Simulation summary

## AlCl3I* → AlCl2I* + Cl*, Al/Cu-terminated η2-CuAl(001), axes b < c < a
RPBE//rev-vdW-DF2 results
remark: this method puts whole depositions too far uphill
reaction energy (each species adsorbed separately): -0.45 eV

## gaseous Cu(acac)2, name: bis(acetylacetonato)copper
G0W0@ωB97X-D3(BJ)//ωB97X-D3(BJ) results
remark: not checked against measurements
binding energy of occupied level 37 (counted from the highest, with levels of like energy grouped): 14.8 eV
binding energy of occupied level 38 (counted from the highest, with levels of like energy grouped): 15.1 eV
binding energy of occupied level 39 (counted from the highest, with levels of like energy grouped): 15.2 eV
binding energy of occupied level 40 (counted from the highest, with levels of like energy grouped): 15.2 eV
binding energy of occupied level 41 (counted from the highest, with levels of like energy grouped): 16.0 eV
binding energy of occupied level 42 (counted from the highest, with levels of like energy grouped): 16.1 eV

## elementary step SiH$_3$Cl* → SiH$_3$* + Cl* on tetragonal MoSi$_2$(112) (Si termination) with N(CH$_3$)$_2$ pre-adsorbed at 4.0 per nm², in-plane cell area 1.24 nm²
r²SCAN+rVV10//rev-vdW-DF2 results
remark: not checked against measurements; an adsorbed state may be short-lived
reaction energy (each species adsorbed separately): -0.62 eV

## O-site vacancy in 5:1 In:Sb amorphous oxide (cation atomic ratio)
HISS results
remark: a learned potential made the glass; leaves out levels buried in the valence band; some of its traps are shallow in r2SCAN, and may ionise in a larger cell
standard deviation over sites of the filled Kohn-Sham defect level (charge 0): 0.50 eV

## 5-atom Re cluster on bare β-Si$_3$N$_4$(0001), most stable horizontal arrangement
r²SCAN+rVV10 results
remark: the surface is metastable, as it has a lower form; the flat form isn't level
shortest Re-Re distance within the cluster: 2.24 Å
shortest distance to a surface N atom: 1.98 Å
net Bader charge on the cluster: 1.85 e
net Hirshfeld spin moment on the cluster: 1.9 μB
adhesion energy against the free cluster frozen in this shape (positive if bound): 17.81 eV

## gaseous ScCp2Br, name: bromobis(cyclopentadienyl)scandium
G0W0@ωB97X-D3(BJ)//ωB97X-D3(BJ) results
remark: not checked against measurements
binding energy of occupied level 13 (counted from the highest, with levels of like energy grouped): 22.5 eV
binding energy of occupied level 14 (counted from the highest, with levels of like energy grouped): 22.5 eV
binding energy of occupied level 15 (counted from the highest, with levels of like energy grouped): 22.7 eV
binding energy of occupied level 16 (counted from the highest, with levels of like energy grouped): 27.1 eV
binding energy of occupied level 17 (counted from the highest, with levels of like energy grouped): 38.2 eV

## third transition state in the aqueous cleavage of the Si-O bond of Si(OH)3-OH by HF, 6 further explicit waters, etchant at 1 mol/L, associative path; at this point: Si-O breaks
B3LYP-D4/C-PCM results
Si-O distance (bond to the leaving group): 2.194 Å
magnitude of the imaginary frequency: 125 cm-1

## MgO, sodium–fluorine defect pair (NaMg–FO), charge 0, atom: Na with 5 O at 2.19 to 2.21 Å and 1 F at 2.22 Å, part of the defect
r²SCAN ΔSCF results
remark: such values missed their lab check, which had only other elements
core-level Na 1s binding-energy shift (relative to Na on Mg's site at charge -1): 0.86 eV
initial-state part of the Na 1s shift (relative to Na on Mg's site at charge -1): 0.81 eV
final-state (screening) part of the Na 1s shift (relative to Na on Mg's site at charge -1): 0.05 eV

## clean amorphous Al$_2$O$_3$, surface Al atom (bonded to 3 O, and to F of the adsorbate; 0.2 Å below the adsorbate-free surface's top heavy atom) beside reacted WF6 (split into F5W (on Al and O) and F (on Al)), θ = 0.90 nm⁻²
HSE06 ΔSCF on r²SCAN+rVV10 geometries results
remark: its lab check passed, but had no case like this; one small patch, and a learned potential made the glass; its calibration, in a metal, may not carry over; other products may be lower
core-level Al 2p3/2 binding energy (from the vacuum level of the adsorbate-free surface, calibrated to one measured line): 80.51 eV

## HfO2/SiO2 on Si0.75Ge0.25(001) strained to Si, O atom (bonded to 2 Si at 1.61 to 1.64 Å with an angle of 128°; 3.8 Å from the defect's centre; 0.9 Å into the amorphous SiO2 from the Si0.75Ge0.25/SiO2 interface at the channel's upper face) at P on Si's site with added H (charge 0; 1.9 Å into the Si0.75Ge0.25 from the Si0.75Ge0.25/SiO2 interface at the channel's upper face) in a stack
HSE06 ΔSCF results
remark: atoms' shifts narrowly missed their lab check; one small model of the interface; the alloy is an ordered stand-in
core-level O 1s binding-energy shift (relative to the mean line inside the amorphous SiO2 on the channel's upper face without the defect): -0.79 eV

## (O$_2$)_i in low-density a-InGaZnO$_4$ (ρ = 4.75 g cm⁻³)
DD-PBE0 results
remark: a learned potential made the glass; not checked against measurements, and a related check on crystals missed
standard deviation over sites beside voids of the transition level (0/-2): 0.17 eV
standard deviation over sites beside voids of the transition level (0/-1): 0.26 eV
standard deviation over sites beside voids of the transition level (-1/-2): 0.18 eV

## the reaction AlH3(N(CH3)3)* → AlH3* + N(CH3)3* on Ru(0001) precovered with 2.5 acac per nm², 1.59 nm² cell, acac: acetylacetonate
r²SCAN+rVV10//rev-vdW-DF2 results
remark: the same calculation in rev-vdW-DF2 missed its lab check on clean surfaces' barriers; the barrier may be too high, as the path starts above the reactants' lowest state; only an estimate, as no saddle converged
activation barrier from the adsorbed reactant: 2.38 eV
energy of the transition state relative to the gas-phase reactant: -1.30 eV

## baddeleyite-type HfO$_2$, nitrogen-on-oxygen substitution (NO), threefold O site, charge +4, 1 unpaired electron, N relaxed off the site like an interstitial beside a vacancy, no free-carrier scattering, 1×10²⁰ cm⁻³, direction-averaged
HSE06 (partly with r²SCAN force constants) + T-matrix and Boltzmann transport results
remark: the same calculation in r2SCAN missed its lab check on dopants that give free carriers; the defect's scattering is probably a little low; leaves out scattering by the defect's spin or reorientation; the host's anharmonic force constants fit less well than usual
reduction of the lattice thermal conductivity at 300 K: 27 %
added thermal resistivity at 300 K: 29 m K/kW

## amorphous oxide of Ga and Zn in the atomic ratio 1:5, O atom (bonded to 1 Ga and 3 Zn; 2.72 Å from the defect) at an O vacancy (charge 0; the missing O was bonded to 2 Ga and 1 Zn; nearest metals Ga at 1.6 Å, Ga at 1.8 Å, Zn at 2.5 Å, Zn at 3.0 Å and Zn at 3.4 Å)
LAK on r²SCAN geometries results
remark: such values missed their lab check; a learned potential made the glass
quadrupole coupling C_Q of ¹⁷O: -0.61 MHz

## Ge(111), with one H on each top Ge atom, etch step (*Ge)SiI3 + H(g) → *Ge• + SiHI3(g) (H• breaking the last Si-Ge back bond, from the Si side), 1.25 nm² cell
HSE06-D3(BJ)//r²SCAN+rVV10 results
remark: this method missed its lab check on barriers; a lower path may exist; any barrier to the etchant's arrival is left out; for an etchant aimed at that atom, though a free one may go elsewhere; semilocal DFT tends to lower or remove radicals' barriers
overall barrier (largest rise from any state to a later one, desorption included): 0.71 eV

## clean Si$_{0.5}$Ge$_{0.5}$(100)-p(2×2) surface with buckled dimers, one impact of a neutral 5 eV H atom, at normal incidence, lateral offsets 0.80 Å from Ge at the top and 1.81 Å from Ge 1.5 Å down from the top, surface at 0 K, at F$_{max}$ on the projectile
RPBE on r²SCAN geometries results
remark: not checked against measurements; one trajectory, not a mean
potential energy (relative to the slab at rest and the projectile far away): 2.70 eV

## In$_2$O$_3$ in the Ia-3 structure with 1.04% substitution of O by I (4.8×10²⁰ cm⁻³), periodic neutral impurities, r2SCAN lattice of the undoped host, spin-orbit coupling neglected
r2SCAN results
remark: not checked against measurements
Fermi level above the conduction band edge (undoped host with as many electrons in jellium): 0.846 eV

## AlN, silicon–hafnium defect pair (SiAl–HfAl), charge -1, spin 1/2, about Cs symmetry, nucleus: N with 1 Si at 1.87 Å and 3 Al at 1.90 to 1.92 Å, 3.95 Å from the atom with the most spin, mean of 2 alike
PBEsol on HSE06 geometries results
isotropic ¹⁴N hyperfine coupling a: 12.4 MHz
axial ¹⁴N hyperfine coupling b (A∥ = a + 2b): 1.08 MHz
quadrupole coupling eQVzz/h of ¹⁴N: 0.97 MHz
net spin on the atom (in its Voronoi cell): 0.026 electrons

## interstitial H near the interface of SiO2 on GaN(1-100), 0.1 Å into the amorphous SiO2 from interface 1, bonded to 1 O at charge +1, bonded to 1 Si at charge -1
HISS results
remark: one site in one model; shallow levels aren't counted; its depth differs with its charge
stable charge with the Fermi level at the VBM of GaN: 1 e
stable charge with the Fermi level at the CBM of GaN: -1 e

## AlMo$_3$ (space group Pm$\bar{3}$n, No. 223), tungsten-on-aluminum substitution (WAl), Δμ$_i$ ≤ 0 and vacancy E$_f$ ≥ 0 as the only bounds on the rich limits, no limits from other compounds
optB86b-vdW on r²SCAN geometries results
remark: not checked against measurements
solution energy (Mo-rich, W from bulk W): 0.77 eV
solution energy (Al-rich, W from bulk W): 1.68 eV

## gas-phase ligand exchange Mo((CH3)3CN)2Cl2 + AlH3 → MoH((CH3)3CN)2Cl + AlH2Cl
ωB97M-V//ωB97X-D3(BJ) results
remark: not checked against measurements
reaction enthalpy at 298 K: -44.9 kJ/mol
Gibbs energy of reaction at 100 °C and 1 bar: -53.6 kJ/mol
Gibbs energy of reaction at 200 °C and 1 bar: -56.2 kJ/mol
Gibbs energy of reaction at 300 °C and 1 bar: -58.8 kJ/mol
Gibbs energy of reaction at 400 °C and 1 bar: -61.4 kJ/mol

## rupture of the Si-N bond of SiF$_3$-N(SiH$_3$)$_2$ (cluster model of silicon nitride) in aqueous solution by H$_2$O$_2$ with its O-O bond kept, extra explicit waters: 3, etchant: 1 M, mechanism: associative
ωB97M-V/C-PCM//B3LYP-D4 results
remark: this method missed its lab check
Gibbs energy of the product complex relative to the separated reactants (25 °C): 3.2 kJ/mol

## reaction TaBr$_5$(g) + 5 N$_2$H$_4$(g) → TaN(s) + 2 N$_2$(g) + 5 HBr(g) + 5 NH$_3$(g)
rev-vdW-DF2 results
remark: this method missed its lab check, putting depositions too far uphill
electronic reaction energy: -3.98 eV
reaction free energy with each gas at 1 bar (200 °C): -8.77 eV
reaction free energy with each gas at 1 bar (300 °C): -9.57 eV
reaction free energy with each gas at 1 bar (400 °C): -10.38 eV

## Si(100)-(2×1) surface with one OH and one H per dimer (all OH on one side of the dimer row) after substitution of Cl for OH at 0.8 sites/nm², recoil ejection of SiCl from the surface, SiCl with 3 Si-Si bonds to the surface given 10.16 eV of translational energy straight out along the normal, its Si starting 2.10 Å under the highest atom, single run in a 1.18 nm² cell at 0 K
r²SCAN molecular dynamics results
kinetic energy of the SiCl along the normal (at 10.3 fs): 9.03 eV
kinetic energy of the SiCl along the normal (at 19.3 fs): 7.13 eV
kinetic energy of the SiCl along the normal (at 31.3 fs): 4.79 eV
kinetic energy of the SiCl along the normal (at 46.3 fs): 3.19 eV
kinetic energy of the SiCl along the normal (at 62.8 fs): 2.27 eV
kinetic energy of the SiCl along the normal (at 85.3 fs): 1.39 eV